First-principles data

CCSD(T)//ωB97X-D3(BJ) gives the gas-phase protolysis AlH(C2H5)2 + H2 → AlH2(C2H5) + C2H6 a reaction enthalpy at 298 K of -22.1 kJ/mol.
rev-vdW-DF2 gives CH3C(CH)OH adsorbed on the Al-terminated NiAl(100) surface (remark: this method missed its lab check; some starts fell apart, so it may be short-lived) a formation energy (against CH4(g), H2O(g) and H2(g)) of 2.03 eV.